| Crystal | Symmetry | System | Method | Surface energy per unit area [J/m^2] |
|---|---|---|---|---|
| Pd$_7$ScGe$_2$ (100) | I4/mmm, tetragonal | 4.0-Å-thick slab | DFT (r2SCAN) | 1.51 |